Calculated properties

tetragonal Ba2AuIn3Al4 (space group P-4m2) by DFT (r2SCAN) -> spectral extent of optical hyperbolicity 0.00 eV, average imaginary part of the interband relative permittivity (800–2500 nm) 26
Mo2RhPd (space group P4/mmm) by DFT (r2SCAN) -> spectral extent of optical hyperbolicity 0.00 eV, average imaginary part of the interband relative permittivity (800–2500 nm) 59
orthorhombic Y2CuSn6 (space group Cmmm) by DFT (r2SCAN) -> spectral extent of optical hyperbolicity 0.00 eV, average imaginary part of the interband relative permittivity (800–2500 nm) 51
orthorhombic Ni2GeTe (space group Pmmn) by DFT (r2SCAN) -> spectral extent of optical hyperbolicity 0.00 eV, average imaginary part of the interband relative permittivity (800–2500 nm) 52
tetragonal Pd5PtAg4 (space group P4/mmm) by DFT (r2SCAN) -> spectral extent of optical hyperbolicity 0.00 eV, average imaginary part of the interband relative permittivity (800–2500 nm) 29
Y3Zn8Ga3 (space group Immm) by DFT (r2SCAN) -> spectral extent of optical hyperbolicity 0.00 eV, average imaginary part of the interband relative permittivity (800–2500 nm) 47
Fe2MnSi (space group P4/mmm) by DFT (r2SCAN) -> spectral extent of optical hyperbolicity 0.00 eV, average imaginary part of the interband relative permittivity (800–2500 nm) 46
ZrAl (space group Pbcm) by DFT (r2SCAN) -> spectral extent of optical hyperbolicity 0.00 eV, average imaginary part of the interband relative permittivity (800–2500 nm) 41
orthorhombic Hf2ZrIr3 (space group Cmmm) by DFT (r2SCAN) -> spectral extent of optical hyperbolicity 0.00 eV, average imaginary part of the interband relative permittivity (800–2500 nm) 35
BaInSn (space group P-6m2) by DFT (r2SCAN) -> spectral extent of optical hyperbolicity 0.16 eV, average imaginary part of the interband relative permittivity (800–2500 nm) 12
rhombohedral Mg4ZrNb3N8 (space group R-3m) by DFT (r2SCAN) -> spectral extent of optical hyperbolicity 0.56 eV, average imaginary part of the interband relative permittivity (800–2500 nm) 3.3
orthorhombic ScPdGa (space group Pnma) by DFT (r2SCAN) -> spectral extent of optical hyperbolicity 0.00 eV, average imaginary part of the interband relative permittivity (800–2500 nm) 28
Pd2Te3 (space group R-3m) by r2SCAN+rVV10 -> spectral extent of optical hyperbolicity 0.00 eV, average imaginary part of the interband relative permittivity (800–2500 nm) 55
tetragonal Cu5Al2Si (space group I4/mmm) by DFT (r2SCAN) -> spectral extent of optical hyperbolicity 0.00 eV, average imaginary part of the interband relative permittivity (800–2500 nm) 35
orthorhombic Rh3CuAl4 (space group Pmmm) by DFT (r2SCAN) -> spectral extent of optical hyperbolicity 0.00 eV, average imaginary part of the interband relative permittivity (800–2500 nm) 32
hexagonal Mg2Co3Ga (space group P63/mmc) by DFT (r2SCAN) -> spectral extent of optical hyperbolicity 0.00 eV, average imaginary part of the interband relative permittivity (800–2500 nm) 56